First-principles data

We ran DD-PBE0 on HSE06 geometries on interstitial O next to interstitial O in monoclinic HfO2 (space group P21/c) (charge -1, spin 1/2, about C1 symmetry, nucleus: Hf with 8 O at 2.05 to 2.33 Å, 2.16 Å from the atom with the most spin) (remark: this charge is never the stable one; the isotropic part lacks core polarization) and found that its ¹⁷⁷Hf Fermi contact hyperfine interaction is -19.6 MHz and its ¹⁷⁷Hf dipolar HFC A_dip (A∥ = A_iso + 2A_dip) is -0.62 MHz.